Calculated properties

Zn on Al's site near the interface of amorphous Al2O3 on amorphous In3GaZn2O8, 2.3 Å into the amorphous Al2O3 from interface 2, at a site bonded to 4 O
functional: HISS
remark: one site in one model; the same calculation in HSE06 missed its lab check
(0/-1) charge transition level above the VBM of amorphous In3GaZn2O8: 1.14 eV